DFT results

product adduct in the gas-phase ligand-exchange reaction of Ru(CH₃)F₄ with Al(CH₃)₃ to give Ru(CH₃)₂F₃ and Al(CH₃)₂F, quartet by r2SCAN-D4//ωB97X-D3(BJ) (remark: not checked against measurements) => 298 K enthalpy referenced to the isolated reactants -239.1 kJ/mol